The (110) face of tetragonal ordered Cd₀.₅Zn₀.₅Te (space group I4̄2d) (6.7 Å slab) was studied in DFT-PBE, where its electron affinity equals 3.57 eV.